Simulation summary

With r2SCAN+rVV10 shifted to the HSE06 gap, we obtain for Au2GeTe2 in P21/c a refractive index at long wavelengths of 4.24, an electronic permittivity of 18.0, a refractive index at 589 nm of 3.88, a birefringence at long wavelengths of 0.665, a birefringence at 589 nm of 0.718 and an onset of direct absorption at 1 per μm of 0.78 eV. Calculations on CuBeAsO4 in I-4, tetragonal with r2SCAN shifted to the HSE06 gap yield a refractive index at long wavelengths of 1.84, an electronic permittivity of 3.39, a refractive index at 589 nm of 1.90, a birefringence at long wavelengths of 0.077, a birefringence at 589 nm of 0.098 and an onset of direct absorption at 1 per μm of 2.85 eV. Calculations on Co2V3W(PO4)6 in P1, triclinic with r2SCAN+U yield an electrons per atom (filled shells, P 3p) of 1.0, a band centre from the valence band top (filled shells, P 3p) of -7.02 eV, an electrons per atom (filled shells, O 2p) of 5.0 and a band centre from the valence band top (filled shells, O 2p) of -4.87 eV. With r2SCAN+U shifted to the HSE06 gap, we obtain for alpha-cobalt sulfate an onset of direct absorption at 1 per μm of 5.02 eV, a calculated onset above band gap of 0.16 eV, an onset of direct absorption at 10 per μm of 5.95 eV, a direct absorption at 589 nm of 0.00 per μm and an efficiency of an ideal solar cell 0.5 μm thick by direct absorption of 0.0 %. Calculations on SrRhCu2 in R-3m with DFT-r2SCAN yield a volume of 20.0 Å³ per atom. With DFT-r2SCAN, we obtain for Sc4AgZn5 in P4/mmm, tetragonal an elastic constant (C11) of 122 GPa, an elastic constant (C12) of 69.4 GPa, an elastic constant (C13) of 65.4 GPa, an elastic constant (C33) of 128 GPa, an elastic constant (C44) of 69.8 GPa and an elastic constant (C66) of 76.3 GPa. Calculations on YCoSiN in P4/nmm, tetragonal with DFT-r2SCAN yield a field gradient Vzz (Si) of -0.85 ×10²¹ V/m², a field gradient's asymmetry (Si) of 0.00, a field gradient Vzz (N) of -1.54 ×10²¹ V/m², a field gradient's asymmetry (N) of 0.00, a quadrupole coupling size (N) of 0.763 MHz and a highest NQR line (N) of 0.572 MHz. Calculations on Mg6CuAg in I4/mmm, tetragonal with DFT-r2SCAN yield a states at the Fermi level per eV per atom of its element (Cu 3d) of 0.046 and a states at the Fermi level per eV per atom of its element (Ag 4d) of 0.023. Calculations on C2H12N2O16S3U2 in P1, triclinic with r2SCAN+rVV10 yield a hole mass (at 17° from c) of 28 m_e. With DFT-r2SCAN, we obtain for Sr2Ni4Ga3 in Cmce, orthorhombic a permittivity at 633 nm (ε1) of -5.6 and a permittivity at 633 nm (ε2) of 16. Calculations on Rb5(HF2)F4·2H2O in Pccn with DFT-r2SCAN yield a mean electron mass of 0.52 electron masses. With r2SCAN+rVV10, we obtain for tantalum tetratelluride (TaTe4) in P4/mcc, tetragonal a states at the Fermi level per eV per atom of its element (Ta 5d) of 0.43, a states at the Fermi level per eV per atom of its element (Te 5s) of 0.012 and a states at the Fermi level per eV per atom of its element (Te 5p) of 0.21. With DFT-r2SCAN, we obtain for Hf3GeN2 in P6_3/mmc, hexagonal an interband ε2 (3 eV) of 8.7 and an interband ε2 (5 eV) of 4.4. With DFT-r2SCAN, we obtain for Pd3Au2B in Immm, orthorhombic an absorption of a small sphere in water (400 to 700 nm) of 22 μm²/μm³ and an absorption of a small sphere in water (700 to 1350 nm) of 5.7 μm²/μm³. With DFT-r2SCAN, we obtain for Cr5MnRh6 in Cmmm, orthorhombic a resistivity times mean free path along worst axis of 10.2 ×10⁻¹⁶ Ω m². Calculations on rubidium zirconate (Rb2ZrO3) in Cmcm, orthorhombic with DFT-r2SCAN yield a nearest neighbours (Zr–O) of 1.91 Å and a nearest neighbours (Rb–O) of 2.81 Å. Calculations on La3Ag2Ga9 in Immm, orthorhombic with DFT-r2SCAN yield a colour CIELAB (L*) of 82, a colour CIELAB (a*) of -1, a colour CIELAB (b*) of 1 and a colour CIELAB (C*) of 2. With r2SCAN+rVV10 shifted to the HSE06 gap, we obtain for BaCdSn2F8 in P2/m, monoclinic an onset of direct absorption at 1 per μm of 4.19 eV, a calculated onset above band gap of 0.34 eV, an onset of direct absorption at 10 per μm of 4.23 eV, a direct absorption at 589 nm of 0.00 per μm and an efficiency of an ideal solar cell 0.5 μm thick by direct absorption of 0.0 %. With DFT-r2SCAN, we obtain for MgCr4Se8 in F-43m, cubic a volume of 22.0 Å³ per atom. Calculations on Hf2RuSi2 in C2/m, monoclinic with DFT-r2SCAN yield a states at the Fermi level per eV per atom of its element (Hf 5d) of 0.48, a states at the Fermi level per eV per atom of its element (Ru 4d) of 0.46 and a states at the Fermi level per eV per atom of its element (Si 3p) of 0.11. With r2SCAN+U, we obtain for PuPoO4 in I4_1/amd, tetragonal a site moments (Pu) of 3.66 μB. With DFT-r2SCAN, we obtain for CaAu2InGa in P4/nmm, tetragonal a quadrupole coupling size (In) of 73.4 MHz, a highest NQR line (In) of 12.2 MHz, a field gradient Vzz (Ga) of -2.76 ×10²¹ V/m², a field gradient's asymmetry (Ga) of 0.00, a quadrupole coupling size (Ga) of 11.4 MHz and a highest NQR line (Ga) of 5.70 MHz. Calculations on SrCdGa4O8 in Imm2, orthorhombic with DFT-r2SCAN yield a nearest neighbours (Ga–O) of 1.83 Å, a nearest neighbours (Cd–O) of 2.34 Å and a nearest neighbours (Sr–O) of 2.58 Å. Calculations on CsScV2O7 in C2, monoclinic with r2SCAN with spin–orbit coupling yield a valence spin splitting of 0.00 meV and a conduction spin splitting of 0.00 meV. With DFT-r2SCAN, we obtain for NbPd4Au in C2/m a nearest neighbours (Pd–Pd) of 2.75 Å, a nearest neighbours (Nb–Pd) of 2.78 Å and a nearest neighbours (Pd–Au) of 2.79 Å. Calculations on Y6FeAl2 in P-62m, hexagonal with DFT-r2SCAN yield a plasma frequency of 2.39 eV, a rms Fermi velocity of 2.93 ×10⁵ m/s, a resistivity times mean free path of 28.1 ×10⁻¹⁶ Ω m², a lowest plasma frequency of 1.53 eV, a highest plasma frequency of 3.53 eV and a resistivity times mean free path along best axis of 14.7 ×10⁻¹⁶ Ω m². With DFT-r2SCAN, we obtain for Ba8NiAu2Zn in P2/m, monoclinic a plasma frequency of 1.89 eV, a rms Fermi velocity of 2.84 ×10⁵ m/s, a resistivity times mean free path of 41.9 ×10⁻¹⁶ Ω m², a lowest plasma frequency of 1.78 eV, a highest plasma frequency of 2.02 eV and a resistivity times mean free path along best axis of 36.6 ×10⁻¹⁶ Ω m². With DFT-r2SCAN, we obtain for Y3ZnGe3 in C2/m a mean Bader charge (Y) of 1.53 e, a mean Bader charge (Zn) of -0.25 e and a mean Bader charge (Ge) of -1.45 e. With r2SCAN+rVV10, we obtain for BiAlSe in P2_1/m, monoclinic an electron mass (along b) of 0.26 m_e, an electron mass (at 6° from a) of 0.53 m_e and an electron mass (at 6° from the normal to the ab plane) of 4.7 m_e. With r2SCAN+rVV10, we obtain for Hg3Tl6Se2S in C2/m, monoclinic a states at the Fermi level per eV per atom of its element (Hg 5d) of 0.00, a states at the Fermi level per eV per atom of its element (Tl 6s) of 0.013, a states at the Fermi level per eV per atom of its element (Tl 6p) of 0.048, a states at the Fermi level per eV per atom of its element (Se 4p) of 0.020 and a states at the Fermi level per eV per atom of its element (S 3p) of 0.023. Calculations on La2MgAlTe5 in Cmc21 with r2SCAN+rVV10 yield a mean Bader charge (La) of 1.65 e, a mean Bader charge (Mg) of 1.63 e, a mean Bader charge (Al) of 1.91 e and a mean Bader charge (Te) of -1.37 e. Calculations on Li5I4Br in P3m1, trigonal with r2SCAN+rVV10 yield an energy of formation of -1.43 eV per atom.